Computed values

With PET-OMAD-S+D3(BJ) (machine-learned potential), we obtain for Mg2SnSiN4 (I-4, #82) an atomic volume of 12 A^3/atom. With DFT-PBEsol, we obtain for LiNiP2O7 (C2) (-1.6% biaxial strain in the (100) plane) a density of states N(E) averaged over approximately E_F ± 0.4 eV of 0.228 states/eV per atom, a spin polarization near the Fermi level of 45.50 %, a maximum site-projected spin moment of 0.805 Bohr magnetons, an energy difference ΔE with respect to the unstrained lattice of 3.555 meV per atom and an average in-plane stress (tensile positive) of -3.715 GPa. Experimentally, unstrained LiBiO3 (Pccn) has an optical gap of 1.63 eV (diffuse reflectance). With DFT-PBE, we obtain for LiBiO3 (R-3c) (-1% biaxial strain in the (0001) plane) a computed direct gap E_g,dir of 0.717 eV. With DFT (r2SCAN), we obtain for Sr2MnGe2O8 (P4bm, #100) a maximum site-projected spin moment of 2.660 Bohr magnetons.